DFT results

r²SCAN+rVV10 predicts that a surface Mo atom (bonded to 10 Mo, and to N of the adsorbate; 0.2 Å above the adsorbate-free surface's top heavy atom; one of 3 alike) beside intact adsorbed HfCp(NMe2)3 on adsorbate-free Mo(110) (at a coverage of 0.89/nm²) has a shortest Mo-Mo bond distance of 2.65 Å, a largest bond length d(Mo–Mo) of 3.23 Å and a r(Mo_surf–N_ads) of 2.29 Å.